Computed values

Formula, Symmetry, Case, Theory, Remark, Defect formation energy [eV]
SrY2Sn9, "P4/mmm, #123", "neutral Sn vacancy (VSn) (site 3 of 4), 24-atom cell, from the pure elements", BEEF-vdW, doubtful: it includes the strain energy of another functional's geometry, 0.62
Ta2Mo, I4/mmm, "neutral H interstitial, 27-atom cell, Ta-rich", PET-OMat-S (machine-learned potential), -, -0.33